DFT results

We ran r²SCAN on TmFe4Si2 (Pnnm, no. 58) and found that its crystallographic density D_x is 7.64 g/cm3, its E_compound − E_competing phases is 12 meV atom⁻¹ and its density of states at the Fermi energy is 0.41 per eV per atom. When SrPbMn2Si2O9 (Pca2_1, no. 29) is calculated with r2SCAN+U, the crystallographic density D_x is 5.23 g/cm3. We ran r²SCAN on Cs2K4Pd3C6 (P31m, no. 157) and found that its crystallographic density D_x is 3.48 g/cm3, its E_compound − E_competing phases is 17 meV atom⁻¹ and its atomisation energy per atom is 4.23 eV atom⁻¹. When CaTm5MgS8 (P42/mmc) is calculated with r²SCAN, the crystallographic density D_x is 6.07 g/cm3, the E_compound − E_competing phases is 18 meV atom⁻¹ and the density of states at the Fermi energy is 0.17 per eV per atom. When Cu3GeTaNb2O11 (C2/c) is calculated with r²SCAN, the crystallographic density D_x is 6.67 g/cm3, the E_compound − E_competing phases is 39 meV atom⁻¹ and the atomisation energy per atom is 5.87 eV atom⁻¹. We ran r²SCAN on Ca7YPd8 (Pm-3m, no. 221) and found that its crystallographic density D_x is 5.90 g/cm3, its E_compound − E_competing phases is 3 meV atom⁻¹, its atomisation energy per atom is 3.92 eV atom⁻¹ and its density of states at the Fermi energy is 0.29 per eV per atom. We ran r²SCAN on Y3CN (Imm2, no. 44) and found that its crystallographic density D_x is 5.05 g/cm3, its E_compound − E_competing phases is 60 meV atom⁻¹, its atomisation energy per atom is 5.93 eV atom⁻¹ and its density of states at the Fermi energy is 0.34 per eV per atom. When Mn2Al15C8 (P2/c, no. 13) is calculated with r²SCAN, the crystallographic density D_x is 3.24 g/cm3, the E_compound − E_competing phases is 76 meV atom⁻¹, the atomisation energy per atom is 5.00 eV atom⁻¹ and the density of states at the Fermi energy is 0.10 per eV per atom. We ran r²SCAN on GeO2 (germanium dioxide) (I4_1/amd, no. 141) and found that its crystallographic density D_x is 5.60 g/cm3, its E_compound − E_competing phases is 83 meV atom⁻¹ and its atomisation energy per atom is 4.92 eV atom⁻¹. In the lab, GeO2 (phase not stated) shows a density of 4.228 g/cm³ (298 K) and a cohesive energy of 5.01 eV per atom (heats of formation). When MgSc2S4 (magnesium scandium sulfide) (Fd-3m, no. 227) is calculated with r2SCAN+rVV10, the crystallographic density D_x is 2.68 g/cm3, the E_compound − E_competing phases is -6 meV atom⁻¹ and the atomisation energy per atom is 5.29 eV atom⁻¹. We ran r²SCAN on LuScPd4SnGe (P4/mmm, no. 123) and found that its crystallographic density D_x is 10.07 g/cm3, its atomisation energy per atom is 4.82 eV atom⁻¹ and its density of states at the Fermi energy is 0.402 per eV per atom. We ran r²SCAN on Zr2(BO4)(AsO4) (I-4m2, no. 119) and found that its crystallographic density D_x is 5.13 g/cm3, its E_compound − E_competing phases is 83 meV atom⁻¹ and its atomisation energy per atom is 6.32 eV atom⁻¹.